YAl3Ge3 [R-3, #148] | G0W0@r²SCAN | lifetime of electrons at 2 eV by G0W0 12.1 fs | inelastic mean free path of electrons at 2 eV by G0W0 4.1 nm | inelastic mean free path of electrons at 5 eV by G0W0 1.3 nm | lifetime of holes at 2 eV by G0W0 10.1 fs | inelastic mean free path of holes at 2 eV by G0W0 3.6 nm
Li4CoMn3(PO4)4 [Pm] | r²SCAN+U | net moment 0.07 μB per atom
LiY2Ti2O5S2 [Immm] | r2SCAN | density 4.21 g/cm³ | energy above competing phases 46 meV/atom | cohesive energy 6.29 eV/atom | states at Fermi level 0.15 per eV per atom
perovskite dysprosium orthogallate | HSE06 | lattice thermal conductivity along a at 300 K by the Boltzmann equation in HSE06 6.16 W/(m K) | lattice thermal conductivity along b at 300 K by the Boltzmann equation in HSE06 6.47 W/(m K) | lattice thermal conductivity along c at 300 K by the Boltzmann equation in HSE06 6.75 W/(m K) | free path beyond which half of the heat is carried at 300 K by the Boltzmann equation in HSE06 49.2 nm | mean lattice thermal conductivity with one isotope of each element at 300 K by the Boltzmann equation in HSE06 6.50 W/(m K) | share of the heat-carrying phonons' scattering that is by four-phonon collisions at 300 K by the Boltzmann equation in HSE06 8.1 %
Ti4N5 [I4/m, #87] | anisotropic Eliashberg theory in PBEsol | superconducting temperature by anisotropic Eliashberg theory 6.6 K
Ti3Tl [I4/mmm] | r2SCAN | spin polarisation of the current, negative for the minority spin 0.00 % | lowest plasma frequency of any direction 1.65 eV | highest plasma frequency of any direction 2.60 eV | resistivity times mean free path 26.2 10⁻¹⁶ Ω m² | resistivity times mean free path, along the best axis 22.2 10⁻¹⁶ Ω m² | resistivity times mean free path, along the worst axis 40.8 10⁻¹⁶ Ω m²
Ca3CoNb2O9 [P21/c] | r2SCAN | density 4.73 g/cm³ | energy above competing phases -4 meV/atom | cohesive energy 6.25 eV/atom
rock-salt MnTe [Fm-3m] | r²SCAN+rVV10 | net moment 0.00 μB per atom
Tb2PtAl4Ge2 [I4/mmm, #139] | r2SCAN | density 7.35 g/cm³ | energy above competing phases 5 meV/atom | states at Fermi level 0.31 per eV per atom
La2Pd4Cu3 [Cmce, #64] | r2SCAN | resistivity at 300 K of a square wire 8 nm wide in r2SCAN, with any correction for spin-orbit coupling 63.0 μΩ cm | Drude lifetime of the electrons at 300 K in r2SCAN, with any correction for spin-orbit coupling 14.0 fs | phonon-limited resistivity at 77 K by Ziman's formula in r2SCAN, with any correction for spin-orbit coupling 8.03 μΩ cm | plasma energy in r2SCAN, with any correction for spin-orbit coupling 3.00 eV | rise of the phonon-limited resistivity with temperature at 300 K 0.345 % per K | ratio of the highest to the lowest resistivity by direction in r2SCAN, with any correction for spin-orbit coupling 1.02
ThAl4C4 [I4/m, #87], (120) slab | r2SCAN | surface energy 1.64 J/m²
β′-MoO3 [P21/c] | Boltzmann equation in r²SCAN+U | share of the lattice thermal conductivity that is tunnelling between modes in r2SCAN+U at 300 K 16.85 % | ratio of the best direction's lattice thermal conductivity to the worst's at 300 K by the Boltzmann equation in r2SCAN+U 2.41 | lattice thermal conductivity in its worst direction at 300 K by the Boltzmann equation in r2SCAN+U 3.12 W/(m K) | mean width of the phonons, as a share of their frequency, in r2SCAN+U at 300 K 2.4 % | mean lattice thermal conductivity at 300 K by the Boltzmann equation in r2SCAN+U 4.71 W/(m K)